compound & system & functional & remark & stable charge with the Fermi level at the VBM of GaN [e] & stable charge with the Fermi level at the CBM of GaN [e] \\
\hline
near-interface N vacancy complexed with 2 H atoms for SiO$_2$ on the polar faces of GaN & interface 1 (SiO$_2$ on Ga-polar GaN(0001)), 1.3 Å into the GaN & HISS & one site in one model; shallow levels aren't counted; the passivant doesn't stay bonded at the defect; the defect moves or rebonds away from this site; includes a wider rearrangement of the stack; its depth differs with its charge & 5 & -1 \\